Simulation summary

With r²SCAN with a full core hole, we obtain for an O atom (neighbours Ga at 1.86 Å (which has 4 O), Zn at 1.86 Å (4 O), Ga at 1.90 Å (4 O)) in underdense amorphous InGaZnO4 of density 5.53 g/cm³ (no defects, quench #6, broadening = 1 eV, energy calibrated to expt. ZnO peak) (remark: such values missed their lab check; a learned potential made the glass) an onset of the O K-edge absorption (where the cross-section reaches 0.25 Mb) of 532.36 eV, a centroid of the O K-edge absorption (over 528 to 548 eV) of 538.77 eV, a peak energy of the O K-edge absorption (1st of 4 peaks) of 534.3 eV, a peak energy of the O K-edge absorption (2nd of 4 peaks) of 537.3 eV, a peak energy of the O K-edge absorption (3rd of 4 peaks) of 543.8 eV and a peak energy of the O K-edge absorption (4th of 4 peaks) of 547.3 eV.